1. Ti5Si3 [No. 193], zirconium diffusion via vacancies, substituting for Ti, as a complex with a vacant Ti site: DFT-r2SCAN (remark: a structure wasn't relaxed in its final electronic state) m_Zr at the TS 0 Bohr magnetons, V_rel (saddle point) 8.9 Å³, minimum Zr-Si distance at the transition state 2.61 Å, minimum Zr-Ti distance at the transition state 3.08 Å